Simulation summary

formula, space group, case, functional, remark, result
Al2FeMo3C2, Cm, -, BEEF-vdW, -, "near-Fermi-level density of states (DOS, window half-width ≈ 0.4 eV) 0.605 states/eV per atom"
Ti2CaO4, Cmcm, "Te replacing Ti, 1 in every 12 substituted", r²SCAN, -, "near-Fermi-level density of states (DOS, window half-width ≈ 0.4 eV) 0.360 states/eV per atom"
ZrTiPd2Cu2In2, P-4m2, "Hf substituting for Zr, 1 in 4", r²SCAN, -, "near-Fermi-level density of states (DOS, window half-width ≈ 0.4 eV) 0.438 states/eV per atom"
Hf2Pd9Sn, P4/mmm, -, TASK, -, "near-Fermi-level density of states (DOS, window half-width ≈ 0.4 eV) 0.149 states/eV per atom"
TiTa3Mo4, P4/mmm, "Nb substituting for Ta (site 2 of 3), 1 in 12", HSE, -, "near-Fermi-level density of states (DOS, window half-width ≈ 0.4 eV) 0.851 states/eV per atom"
In5Rh2, C2/m, -, HISS, -, "near-Fermi-level density of states (DOS, window half-width ≈ 0.4 eV) 0.240 states/eV per atom"
D022 Al3Ti, I4/mmm, "Ta replacing Ti, 1 in every 9 substituted", optB88-vdW, -, "near-Fermi-level density of states (DOS, window half-width ≈ 0.4 eV) 0.426 states/eV per atom"
Nb5TaAs2P4, Cm, "neutral antisite Ta on the Nb sublattice (site 4 of 5), 36-atom supercell", GGA-PBEsol, -, "near-Fermi-level density of states (DOS, window half-width ≈ 0.4 eV) 0.239 states/eV per atom"
SnSi6C2Ge5, R3m, "Ga replacing Si (site 5 of 6), 1 in every 18 substituted", GFN1-xTB (tight binding), -, "near-Fermi-level density of states (DOS, window half-width ≈ 0.4 eV) 0.157 states/eV per atom"
GaIr2Sr2Ge, P4mm, -, HSE, -, "near-Fermi-level density of states (DOS, window half-width ≈ 0.4 eV) 0.390 states/eV per atom"
Zn3Ag9La, P-1, "neutral interstitial Zn, 26-atom supercell", GGA-PBEsol, -, "near-Fermi-level density of states (DOS, window half-width ≈ 0.4 eV) 0.377 states/eV per atom"
Mg5GaSn, P4/mmm, -, vdW-DF2, doubtful, "near-Fermi-level density of states (DOS, window half-width ≈ 0.4 eV) 0.284 states/eV per atom"
Nb8AsP7, Amm2, -, r²SCAN+SOC, -, "near-Fermi-level density of states (DOS, window half-width ≈ 0.4 eV) 0.240 states/eV per atom"
L12 Rh3V, -, "Ti replacing vanadium, 25% Ti-doped", LDA, -, "near-Fermi-level density of states (DOS, window half-width ≈ 0.4 eV) 0.737 states/eV per atom"
Ir2ZrHfCa, I-4m2, -, BEEF-vdW, -, "near-Fermi-level density of states (DOS, window half-width ≈ 0.4 eV) 0.642 states/eV per atom; ΔH_mix relative to CaHf2Ir2 (I4/mmm) and CaZr2Ir2 (I4/mmm) 1.375 meV atom⁻¹"
Al4Pt4Sr3, I-42m, "neutral interstitial Pt, 33-atom supercell", HSE, -, "near-Fermi-level density of states (DOS, window half-width ≈ 0.4 eV) 0.370 states/eV per atom"
AlV4Se8, F-43m, "neutral B interstitial, 26-atom supercell", r²SCAN, "doubtful: the cells may be in different spin or electronic states, so their differences needn't come from the stated change", "near-Fermi-level density of states (DOS, window half-width ≈ 0.4 eV) 0.264 states/eV per atom; degree of spin polarisation around EF 35.14 %; net spin magnetisation per cell 5 μB"
B8 AlAs, -, "Mn replacing Al, 1 in every 18 substituted", rMS-RPBEl, doubtful, "near-Fermi-level density of states (DOS, window half-width ≈ 0.4 eV) 0.193 states/eV per atom"
InPd4Ca2Sb3, P-4m2, "neutral antisite Sb on the Ca sublattice, 30-atom supercell", HISS, -, "near-Fermi-level density of states (DOS, window half-width ≈ 0.4 eV) 0.365 states/eV per atom"
ScSi, Pnma, "Al replacing Si, 1 in every 16 substituted", r²SCAN, -, "near-Fermi-level density of states (DOS, window half-width ≈ 0.4 eV) 0.491 states/eV per atom"
AlGa3La3, P-1, "neutral antisite Al on the La sublattice (next to 2 Al, 6 Ga and 4 La), 28-atom supercell", r²SCAN, -, "near-Fermi-level density of states (DOS, window half-width ≈ 0.4 eV) 0.548 states/eV per atom"
MoPd4, I4/m, "neutral Mo-on-Pd antisite, 30-atom cell", r²SCAN, -, "near-Fermi-level density of states (DOS, window half-width ≈ 0.4 eV) 0.771 states/eV per atom"
MgAgF4, P21/c, "neutral H interstitial, 24-atom cell", LDA, -, "near-Fermi-level density of states (DOS, window half-width ≈ 0.4 eV) 0.300 states/eV per atom"
Ba2Pd4ZnAs3, P-4m2, "neutral As-on-Pd antisite (site 1 of 3), 30-atom cell", HSE, -, "near-Fermi-level density of states (DOS, window half-width ≈ 0.4 eV) 0.349 states/eV per atom"